{"formula": "rhombohedral Sn3Ge5", "sg": "No. 160", "case": "neutral Ge monovacancy (site 4 of 5), 32-atom supercell, Ge-rich conditions", "xc": "DFT-PBE", "remark": "doubtful: it includes the strain energy of another functional's geometry", "E_form [eV]": 1.2}
{"formula": "rhombohedral MgZn5O6", "sg": "No. 146", "case": "neutral O monovacancy (site 4 of 4), 24-atom cell, chemical potentials of the pure elements", "xc": "DFT-PBEsol", "E_form [eV]": 4.3}